Q: What does r2SCAN give for Zn2Ba3 (space group P-3m1)?
A: The density is 4.458 g cm⁻³, the average nearest-neighbour interatomic distance is 3.377 Å, the lattice constant a is 5.778 Å, the lattice parameter c is 6.993 Å and the average of the 11 shortest interatomic distances from the Zn site is 3.640 Å.